We ran PET-OMAD-S (machine-learned potential) on ScSi2TaO8 (I-4m2) and found that its Voigt–Reuss–Hill shear modulus is 107.4 GPa, its polycrystalline Young's modulus (Hill) is 277.4 GPa, its elastic modulus C11 is 408.0 GPa, its elastic modulus C12 is 69.01 GPa, its elastic modulus C13 is 147.5 GPa and its elastic modulus C33 is 481.0 GPa.
When AgLaSr₂F₈ (No. 139) is calculated with PET-MAD-S 1.6 (machine-learned potential), the Voigt–Reuss–Hill shear modulus is 29.13 GPa, the polycrystalline Young's modulus (Hill) is 77.00 GPa, the elastic modulus C11 is 108.5 GPa, the elastic modulus C12 is 51.15 GPa, the elastic modulus C13 is 51.68 GPa and the elastic modulus C33 is 123.5 GPa.
We ran PBEsol on ordered Sn₀.₅Si₀.₅O₂ (No. 13) and found that its Voigt–Reuss–Hill shear modulus is 123.2 GPa, its polycrystalline Young's modulus (Hill) is 314.9 GPa, its ν_VRH is 0.279, its longitudinal sound velocity vl (polycrystalline) is 8.161 km s⁻¹ and its polycrystalline transverse sound velocity is 4.521 km s⁻¹.
When Ga₂Zn₂ScSr (No. 164) is calculated with SevenNet-l3i5 (machine-learned potential), the Voigt–Reuss–Hill shear modulus is 23.43 GPa, the polycrystalline Young's modulus (Hill) is 61.70 GPa, the elastic modulus C11 is 107.7 GPa, the elastic modulus C12 is 52.96 GPa, the elastic modulus C13 is 36.18 GPa and the elastic modulus C33 is 64.33 GPa.
When CuPd₂Sc₃ (No. 123) is calculated with MACE-MPA-0 (machine-learned potential), the Voigt–Reuss–Hill shear modulus is 37.49 GPa, the polycrystalline Young's modulus (Hill) is 99.01 GPa, the elastic modulus C11 is 131.3 GPa, the elastic modulus C12 is 72.60 GPa, the elastic modulus C13 is 69.68 GPa and the elastic modulus C33 is 140.7 GPa.
When ordered SbSeI₀.₅Cl₀.₅ (No. 12) is calculated with MACE-MPA-0+D3(BJ) (machine-learned potential), the Voigt–Reuss–Hill shear modulus is 8.28 GPa, the polycrystalline Young's modulus (Hill) is 21.68 GPa, the maximum zone-centre phonon frequency ω_max of the modelled cell is 226.1 cm^-1, the enthalpy of mixing ΔH_mix from the R3̄m end members SbSeCl and SbSeI is 2.794 meV per atom and the ν_VRH is 0.309.
We ran SevenNet-l3i5 (machine-learned potential) on Zn2SnSiBiAs3 (P1) and found that its Voigt–Reuss–Hill shear modulus is 15.40 GPa, its polycrystalline Young's modulus (Hill) is 41.74 GPa, its ν_VRH is 0.355, its longitudinal sound velocity vl (polycrystalline) is 3.514 km s⁻¹, its polycrystalline transverse sound velocity is 1.664 km s⁻¹ and its elastic Debye temperature θD is 186.8 K.
We ran PBEsol on BiLaO₂Se (No. 11) and found that its Voigt–Reuss–Hill shear modulus is 19.75 GPa, its polycrystalline Young's modulus (Hill) is 54.73 GPa, its ν_VRH is 0.385, its longitudinal sound velocity vl (polycrystalline) is 3.788 km s⁻¹ and its polycrystalline transverse sound velocity is 1.636 km s⁻¹.
When Al₂RhV₅ (No. 115) is calculated with MACE-MPA-0 (machine-learned potential), the Voigt–Reuss–Hill shear modulus is 61.39 GPa, the polycrystalline Young's modulus (Hill) is 161.1 GPa, the elastic modulus C11 is 245.7 GPa, the elastic modulus C12 is 87.28 GPa, the elastic modulus C13 is 87.57 GPa and the elastic modulus C33 is 273.1 GPa.
When Ni₃Ta₈C (No. 89) is calculated with MACE-MPA-0 (machine-learned potential), the Voigt–Reuss–Hill shear modulus is 65.85 GPa, the polycrystalline Young's modulus (Hill) is 180.8 GPa, the elastic modulus C11 is 348.9 GPa, the elastic modulus C12 is 234.7 GPa, the elastic modulus C13 is 184.4 GPa and the elastic modulus C33 is 270.6 GPa.
We ran r2SCAN on α-PbO2-type calcium chloride and found that its Voigt–Reuss–Hill shear modulus is 11.74 GPa, its polycrystalline Young's modulus (Hill) is 31.38 GPa, its energy relative to the Pnnm phase is -1.04 meV per atom, its ν_VRH is 0.336 and its longitudinal sound velocity vl (polycrystalline) is 4.641 km s⁻¹.
When IrSr₂H₅ (No. 107) is calculated with SOGGA, the Voigt–Reuss–Hill shear modulus is 29.61 GPa, the polycrystalline Young's modulus (Hill) is 73.32 GPa, the elastic modulus C11 is 78.82 GPa, the elastic modulus C12 is 33.93 GPa and the elastic modulus C13 is 25.02 GPa.
When CdAg₂SiSTe₃ (No. 8) is calculated with PBEsol, the Voigt–Reuss–Hill shear modulus is 15.29 GPa, the polycrystalline Young's modulus (Hill) is 41.49 GPa, the ν_VRH is 0.356, the longitudinal sound velocity vl (polycrystalline) is 3.459 km s⁻¹ and the polycrystalline transverse sound velocity is 1.633 km s⁻¹.
When GaAgSr₂ (No. 123) is calculated with PBEsol, the Voigt–Reuss–Hill shear modulus is 18.34 GPa, the polycrystalline Young's modulus (Hill) is 46.49 GPa, the elastic modulus C11 is 50.73 GPa, the elastic modulus C12 is 21.78 GPa, the elastic modulus C13 is 26.94 GPa and the elastic modulus C33 is 46.97 GPa.
When TiSiC₂ (No. 156) is calculated with PET-MAD-S 1.6 (machine-learned potential), the Voigt–Reuss–Hill shear modulus is 96.81 GPa, the polycrystalline Young's modulus (Hill) is 247.8 GPa, the elastic modulus C11 is 353.6 GPa, the elastic modulus C12 is 127.6 GPa, the elastic modulus C13 is 127.2 GPa and the elastic modulus C33 is 243.1 GPa.
When CuIn3Sb2S2 (P-4m2) is calculated with HSE06, the Voigt–Reuss–Hill shear modulus is 22.29 GPa, the polycrystalline Young's modulus (Hill) is 58.56 GPa, the elastic modulus C11 is 93.98 GPa, the elastic modulus C12 is 29.59 GPa, the elastic modulus C13 is 42.06 GPa and the elastic modulus C33 is 61.04 GPa.